Computed values

CsNi2CoO6 (P-31m), temperature: 600, bands: hse06, carriers: electrons, doping: 19 | strained cells' stresses (r²SCAN+U+rVV10) | longitudinal elastic stiffness given to AMSET: 124 GPa
Cd2AsP (P21/c), temperature: 900, bands: hse06, carriers: electrons, doping: 19 | strained cells' stresses (r²SCAN+rVV10) | longitudinal elastic stiffness given to AMSET: 105 GPa
Ge4SbTe4 (P3m1, no. 156), temperature: 300, bands: hse06, carriers: electrons, doping: 19 | strained cells' stresses (r²SCAN+rVV10) | longitudinal elastic stiffness given to AMSET: 73 GPa
Cu2ZnSiSe3S (Cm) | strained cells' stresses (r²SCAN) | longitudinal elastic stiffness given to AMSET: 120 GPa
Mg2HgZnSb4 (Pc, no. 7), temperature: 600, bands: hse06, carriers: electrons, doping: 19 | strained cells' stresses (r²SCAN) | longitudinal elastic stiffness given to AMSET: 72 GPa
Pt3SnO8 (P21/c, no. 14), temperature: 900, bands: hse06, carriers: electrons, doping: 19 | strained cells' stresses (r²SCAN) | longitudinal elastic stiffness given to AMSET: 351 GPa
NaBiTeSe (F-43m, no. 216) | strained cells' stresses (r²SCAN+rVV10) | longitudinal elastic stiffness given to AMSET: 69 GPa
TiPtSi (F-43m, no. 216), temperature: 300, bands: hse06, carriers: holes, doping: 19 | strained cells' stresses (r²SCAN) | longitudinal elastic stiffness given to AMSET: 283 GPa
HgZnSnTe4 (I-4, no. 82), temperature: 600, bands: hse06, carriers: electrons, doping: 19 | strained cells' stresses (r²SCAN+rVV10) | longitudinal elastic stiffness given to AMSET: 50 GPa
MgZnAsI (R-3m, no. 166), temperature: 900, bands: hse06, carriers: electrons, doping: 19 | strained cells' stresses (r²SCAN) | longitudinal elastic stiffness given to AMSET: 40 GPa
LiSrBi (Pnma), temperature: 600, bands: hse06, carriers: electrons, doping: 19 | strained cells' stresses (r²SCAN) | longitudinal elastic stiffness given to AMSET: 65 GPa
GeO (P212121) | strained cells' stresses (r²SCAN) | longitudinal elastic stiffness given to AMSET: 55 GPa
Au3NbTe4 (P-43m), temperature: 900, bands: hse06, carriers: electrons, doping: 19 | strained cells' stresses (r²SCAN+rVV10) | longitudinal elastic stiffness given to AMSET: 58 GPa
InGa5N6 (Pmc21), temperature: 300, bands: hse06, carriers: holes, doping: 19 | strained cells' stresses (r²SCAN) | longitudinal elastic stiffness given to AMSET: 320 GPa
CaAl2Si2-type BaCd2As2 | strained cells' stresses (r²SCAN+rVV10) | longitudinal elastic stiffness given to AMSET: 93 GPa
MgCd3Sb4 (Pc, no. 7), temperature: 600, bands: hse06, carriers: holes, doping: 19 | strained cells' stresses (r²SCAN+rVV10) | longitudinal elastic stiffness given to AMSET: 76 GPa
Se8S (C2, no. 5), temperature: 600, bands: hse06, carriers: holes, doping: 19 | strained cells' stresses (r²SCAN) | longitudinal elastic stiffness given to AMSET: 23 GPa
Cd2Te3O8 (C2/c), temperature: 900, bands: hse06, carriers: holes, doping: 19 | strained cells' stresses (r²SCAN) | longitudinal elastic stiffness given to AMSET: 61 GPa
Sn3Te2Se (Pnma, no. 62), temperature: 900, bands: hse06, carriers: electrons, doping: 19 | strained cells' stresses (r²SCAN) | longitudinal elastic stiffness given to AMSET: 37 GPa
Cd2SbAs (Pca21, no. 29), temperature: 600, bands: hse06, carriers: holes, doping: 19 | strained cells' stresses (r²SCAN+rVV10) | longitudinal elastic stiffness given to AMSET: 87 GPa
SnGeTe2 (R3m, no. 160), temperature: 900, bands: hse06, carriers: holes, doping: 19 | strained cells' stresses (r²SCAN) | longitudinal elastic stiffness given to AMSET: 57 GPa
CuZn2Au3Si2Te8 (P-4, no. 81), temperature: 600, bands: hse06, carriers: holes, doping: 19 | strained cells' stresses (r²SCAN) | longitudinal elastic stiffness given to AMSET: 85 GPa
Cu2WO4 (P-1) | strained cells' stresses (r²SCAN) | longitudinal elastic stiffness given to AMSET: 94 GPa
AlGeO2N (Cc, no. 9), temperature: 300, bands: hse06, carriers: electrons, doping: 19 | strained cells' stresses (r²SCAN) | longitudinal elastic stiffness given to AMSET: 365 GPa